First-principles data

When a two-dimensional crystal of MoSTe (R3m, #160) (2 layers) is calculated with PBE+D3(BJ), the cleaving energy is 0.8 J m⁻².
When Cd4HgSe5 (Imm2, #44) is calculated with r2SCAN meta-GGA, the mean atomic volume is 29 Å³/atom.
When Al substituting for Ga in In3GaN4 (P3m1) (1 in 4) is calculated with DFT (PBEsol) (remark: doubtful: it includes the strain energy of another functional's geometry), the energy of substitution is -1.5 eV.
We ran PBEsol+U on a neutral O-site vacancy (next to 2 Ti) in Sr2NbTiO6 (P4/mmm, #123) (30-atom cell) and found that its DOS near E_F (about ±0.4 eV) is 0.295 states/eV per atom.